DFT results

| Crystal | System | Method | Remark | Result |
|---|---|---|---|---|
| HfO2 in the tetragonal P42/nmc structure with Ca replacing 3.12% of the cations, charge-balanced by vacancies on 1.56% of the O sites | epitaxially strained to the (111) plane of the polar phase at +2% biaxial strain, in its own lowest-energy orientation, single Hf31CaO63 SQS | LDA | the same calculation in r2SCAN+rVV10 missed its lab check; the tetragonal cell is distorted, and is tetragonal only on average; linear only in small fields | direction-averaged clamped-strain static permittivity 29.3; strain-clamped static relative permittivity normal to the film, c axis at about 55° to the normal 23.1; smallest principal component of the clamped static dielectric tensor 20.6; middle eigenvalue of the static dielectric tensor at fixed strain 27.0; largest principal static dielectric constant at fixed strain 40.2 |
| TiO2 (rutile) | (111) epilayer, in-plane biaxial strain -1%, space group C2/m, rutile prototype axes a ≤ b, monodomain, strain clamped, T = 0 K | PBEsol | the same calculation in r2SCAN+rVV10 missed its lab check; functionals disagree over twofold along one direction; its symmetry isn't settled; undoped rutile TiO2 comes out much too soft | average total (electronic + ionic) dielectric constant 391; out-of-plane static dielectric constant 690; ε_s along a 282; static relative permittivity along the b axis 282; static permittivity ε_c 610 |
| Hf0.5Zr0.5O2 in the tetragonal P42/nmc structure with Pb replacing 3.12% of the cations, charge-balanced by vacancies on 1.56% of the O sites | relaxed lattice parameters and positions (zero stress), one Zr16Hf15PbO63 SQS, no configurational averaging | PBEsol | the same calculation in r2SCAN+rVV10 missed its lab check; the tetragonal cell is distorted, and is tetragonal only on average; the cell is held, and may deform if free; linear only in small fields; functionals disagree widely | direction-averaged clamped-strain static permittivity 40.1; smallest principal component of the clamped static dielectric tensor 22.3; middle eigenvalue of the static dielectric tensor at fixed strain 48.5; largest principal static dielectric constant at fixed strain 49.7 |
| Hf0.5Zr0.5O2 in the tetragonal P42/nmc structure with Gd replacing 6.25% of the cations, charge-balanced by vacancies on 1.56% of the O sites | epitaxially strained to the (111) plane of the polar phase at -1% biaxial strain, in its own lowest-energy orientation, single Hf15Zr15Gd2O63 SQS | LDA | the same calculation in r2SCAN+rVV10 missed its lab check; functionals disagree widely | direction-averaged clamped-strain static permittivity 43.4; strain-clamped static relative permittivity normal to the film, c axis at about 55° to the normal 49.9; smallest principal component of the clamped static dielectric tensor 26.0; middle eigenvalue of the static dielectric tensor at fixed strain 31.3; largest principal static dielectric constant at fixed strain 72.9 |